VNi2Si3 [P-4m2] was studied in hybrid DFT (HSE06), where its formation energy equals -0.33 eV per atom.